First-principles data

formula  theory  remark  shortest Ti-Ti bond length at the adsorbate/surface interface [angstrom]  minimum adsorbate–surface Ti–Si distance [angstrom]  minimum adsorbate–surface F–Ti distance [angstrom]  Ti–F bond length in the adsorbate [angstrom]
TiF₃ on Si/Ti-terminated Ti₅Si₃(0001)  rev-vdW-DF2  the program warned about an electronic state  2.59  2.84  2.05  1.97